According to r2SCAN, an O atom (bonded to 1 Ga and 2 Zn; to 1 Ga and 3 Zn without the defect; 2.81 Å from the defect) at an O vacancy holding two H (charge 0; as two H on metals; the missing O was bonded to 3 In and 1 Zn; nearest metals In at 2.1 Å, In at 2.3 Å, Zn at 2.3 Å, In at 2.4 Å and Zn at 2.9 Å) in amorphous-phase InGaZnO₄ (remark: not checked against measurements; a learned potential made the glass; includes a lasting rearrangement of the glass; with the core hole its sign may differ) has an initial-state O 1s binding-energy shift (relative to its element's mean in the defect-free film) of 0.21 eV and an initial-state O 1s binding-energy shift (relative to the same atom without the defect) of -0.23 eV.
At the r2SCAN level, C on O's site in alpha-quartz SiO2 (space group P3221) (net spin 2 μB at charge 0 and 1 μB at charge -1) (remark: this method missed its lab check) shows a transition level above valence band (0/-1) of 4.22 eV and a transition level below conduction band (0/-1) of 2.39 eV.